Computed values

We ran r²SCAN+rVV10 on sodium tribromide (NaBr₃) [#62] and found that its E_f is -0.84 eV/atom. We ran r²SCAN on PdAg₂Au₃ [#11] and found that its E_f is -0.11 eV/atom. When β-copper tetraborate is calculated with r²SCAN, the E_f is -2.25 eV/atom. We ran r²SCAN on LiCaPb [#187] and found that its E_f is -0.60 eV/atom. We ran r²SCAN+rVV10 on PtBi2 [Pnnm] and found that its E_f is -0.27 eV/atom. When LaZnGa₂ [#63] is calculated with r²SCAN, the E_f is -0.54 eV/atom. When RbVTe₂ [#15] is calculated with r²SCAN+rVV10, the E_f is -0.77 eV/atom. When Mn₆GeSi [#123] is calculated with r²SCAN, the E_f is -0.22 eV/atom. When BiGe₂Te₄ [#63] is calculated with r²SCAN+rVV10, the E_f is -0.03 eV/atom. We ran r²SCAN+U+rVV10 on CsSrCrCl6 [P312] and found that its E_f is -2.05 eV/atom. When Sn₄Te₂SeS [#10] is calculated with r²SCAN+rVV10, the E_f is -0.34 eV/atom. We ran r²SCAN on YMg2Co [Cmcm] and found that its E_f is -0.01 eV/atom.